DFT results

ZrO2 (P42/nmc), Er on Zr's site | DD-RSH-CAM (remark: this charge state isn't settled) | Er–O nearest-neighbour bond length for charge +1 2.16 Å | displacement of Er from the lattice site in charge state +1 0.09 Å | Er–O nearest-neighbour bond length for charge -1 2.22 Å | displacement of Er from the lattice site in charge state -1 0.00 Å